Compound & Space group & Case & Functional & IP [eV] \\
\hline
KGeF$_{2}$Cl(010) surface & P2$_{1}$/m & film thickness 8.8 Å & HSE06 hybrid DFT & 6.72 \\
Ga$_{4}$NP$_{2}$Sb(11$\bar{2}$0) surface & P3m1 & film thickness 3.8 Å & SOGGA & 5.42 \\
TlMnCl$_{3}$ (thallium manganese trichloride) & Pnma & (001) slab, film thickness 7.2 Å & r2SCAN+rVV10 & 5.91 \\
In$_{2}$Sr$_{2}$O$_{5}$(100) surface & C2/m & film thickness 14.4 Å & HSEsol & 4.73 \\
BeK$_{2}$Rb$_{2}$As$_{2}$(11$\bar{2}$0) surface & R$\bar{3}$m & film thickness 8.5 Å & HSE06 hybrid DFT & 2.93 \\
2H-cadmium diiodide & - & freestanding sheet, 4-layer & PBE0@PBE & 7.27 \\
MgCaSbI & R$\bar{3}$m & freestanding sheet, 1 monolayer & r2SCAN+D3(BJ) & 5.44 \\
YFeF6 & Fm-3m & (001) surface, 8.2 Å film & r2SCAN meta-GGA & 8.46 \\